{"formula": "L12-ordered Pd3Co", "xc": "r2SCAN", "plasma frequency [eV]": 6.14, "Fermi-surface rms average of vF [×10⁵ m/s]": 4.96, "ρ·λ [×10⁻¹⁶ Ω m²]": 8.18, "transport spin polarisation [%]": 28}